Simulation summary

[optB88-vdW//r2SCAN+rVV10] amorphous HfO2 with 6.7 OH nm⁻² after the reaction O-H* + MoOF4 → O-MoOF3* + HF, reaction MoOF3* + H2 → MoHOF2* + HF, surface cell area 1.19 nm² (remark: not checked against measurements; one patch of a glass that a learned potential made; the precursor's own reaction is doubtful): reaction energy before product desorption, relative to the separated reactants = 0.92 eV, overall reaction energy, separated reactants to separated products = 1.47 eV, energy cost of desorbing the volatile by-product = 0.55 eV